Calculated properties

At the rev-vdW-DF2//r²SCAN+rVV10 level, hydroxylated wurtzite ZnO(0001) (5.6 bridging OH per nm²) with adsorbed MoO$_2$Cl$_2$ (non-dissociative adsorption, θ = 0.92 nm⁻²) (remark: not checked against measurements; partly dissociated, with a bond stretched by over 18%; the slab has an unscreened polarization field; a bond of the surface opens) shows an adsorption energy (negative if bound) of -3.20 eV.
At the RPBE-D3//r²SCAN+rVV10 level, SiMe4 adsorbed on Si(111), with one CH3 on each top Si atom (non-dissociative adsorption, θ = 0.87 nm⁻²) (remark: not checked against measurements) shows an adsorption energy (negative if bound) of -0.29 eV.
According to HSE06-D3//r²SCAN+rVV10, SiH3(NMe2) adsorbed on aminated monoclinic HfO2(001), with 3.8 bridging NH2 and 3.8 bridging OH per nm² (non-dissociative adsorption, θ = 0.95 nm⁻²) (remark: not checked against measurements; the surface is metastable, as it has a lower form) has an adsorption energy (negative if bound) of -0.70 eV.
At the vdW-DF2 level, SiMe3(NMe2) adsorbed on Mo(110), with half a layer of O in threefold hollows (2×1) (non-dissociative adsorption, θ = 0.89 nm⁻²) (remark: not checked against measurements) shows an adsorption energy (negative if bound) of -0.72 eV.
At the RPBE-D3//r²SCAN+rVV10 level, Hf(NEt2)4 adsorbed on dried amorphous SiO2, with strained, exposed Si and 1.4 free OH per nm² (coverage 0.34 per nm², intact) (remark: the same calculation in r2SCAN+rVV10 missed its lab check; one small patch, and a learned potential made the glass; the surface is metastable, as it has a lower form; at best metastable, as a reacted form is lower in r2SCAN+rVV10) shows an adsorption energy (negative if bound) of -1.30 eV.
According to r²SCAN+rVV10, adsorbed C$_2$H$_6$ on a fluorinated α-Al$_2$O$_3$ (0001) surface carrying 15.3 bridging F atoms per nm² (non-dissociative adsorption, θ = 0.73 nm⁻²) (remark: not checked against measurements) has an adsorption energy (negative if bound) of -0.17 eV.
According to r²SCAN+rVV10, Ti(NMe2)4 adsorbed on bare W(110) (coverage 0.88 per nm², intact) (remark: this method missed its lab check; at best metastable, as a reacted form is lower in r2SCAN+rVV10) has an adsorption energy (negative if bound) of -3.84 eV.
At the RPBE level, CH$_3$ adsorbed on Ru(0001)-(2×2)-O with 0.25 ML O in hcp hollows (non-dissociative adsorption, θ = 0.99 nm⁻²) (remark: not checked against measurements) shows an adsorption energy (negative if bound) of -1.35 eV.
According to r²SCAN+rVV10//rev-vdW-DF2, CH3 adsorbed on Si-terminated IrSi(011) (axes b < a < c) precovered with 3.2 (Cp) per nm² (supercell area of 1.57 nm²) (remark: the same calculation in rev-vdW-DF2 missed its lab check on clean surfaces) has an adsorption energy E$_{ads}$ (negative = bound) of -2.01 eV.
At the r²SCAN+rVV10 level, OCH$_3$ on an otherwise clean Cu(111) surface (non-dissociative adsorption, θ = 1.14 nm⁻²) (remark: this method missed its lab check) shows an adsorption energy (negative if bound) of -2.71 eV.
According to RPBE//rev-vdW-DF2, Rh(111) with adsorbed BH$_2$F (remark: the same calculation in rev-vdW-DF2 missed its lab check; some starts fell apart, so it may be short-lived) has an adsorption energy E$_{ads}$ (negative = bound) of 0.03 eV and an energy of formation from BH$_3$(g), HF(g) and H$_2$(g) of -1.29 eV.
According to HSE06-D3//r²SCAN+rVV10, NH$_2$ on Ge(100)-(2×1) with each dimer atom capped by a single H (non-dissociative adsorption, θ = 0.78 nm⁻²) (remark: not checked against measurements; at best metastable, as a reacted form is lower in r2SCAN+rVV10; a bond of the surface opens) has an adsorption energy (negative if bound) of -1.34 eV.
At the rev-vdW-DF2 level, W(CO)$_6$ on an otherwise clean Ta(110) surface (non-dissociative adsorption, θ = 0.81 nm⁻²) (remark: the same calculation in r2SCAN+rVV10 missed its lab check; at best metastable, as a reacted form is lower in r2SCAN+rVV10) shows an adsorption energy (negative if bound) of -7.38 eV.
According to RPBE-D3//r²SCAN+rVV10, atomic Cl adsorbed on bare 4H-SiC(11-20) (coverage 0.93 per nm²) (remark: the same calculation in r2SCAN+rVV10 missed its lab check) has an adsorption energy (negative if bound) of -3.31 eV and an adsorption energy with respect to 1/2 Cl$_2$(g) of -2.01 eV.
At the vdW-DF2 level, the acetic acid/Co(0001) adsorption system with a clean substrate surface (non-dissociative adsorption, θ = 1.19 nm⁻²) (remark: the same calculation in r2SCAN+rVV10 missed its lab check) shows an adsorption energy (negative if bound) of -0.48 eV.
At the r²SCAN+rVV10 level, SF$_6$ on NH-terminated TiN(111), with 1 ML NH in the next-layer N sites (non-dissociative adsorption, θ = 1.08 nm⁻²) (remark: not checked against measurements; an idealized termination; at best metastable, as a reacted form is lower in r2SCAN+rVV10) shows an adsorption energy (negative if bound) of -0.27 eV.